Simulation summary

r²SCAN+rVV10 predicts that the Pt(111)/w-Al0.67Sc0.33N(0001)/Pt(111) capacitor in short circuit (8 cation planes thick, ordered alloy with zigzag chains of the rarer cation, fcc Pt strained to fit the film, abrupt single-domain model, polarized from bottom to top, with one added H atom in the layer of cation plane 5 from the bottom, one per 55 Å², neutral cell, planes counted from the interface that the polarization points away from) (remark: not checked against measurements) has a mean cation Bader charge in cation plane 1 of 2.23 e, a mean cation Bader charge in cation plane 2 of 2.23 e, a mean cation Bader charge in cation plane 3 of 2.23 e, a mean cation Bader charge in cation plane 4 of 2.23 e, a mean cation Bader charge in cation plane 5 of 2.23 e and a mean cation Bader charge in cation plane 6 of 2.22 e.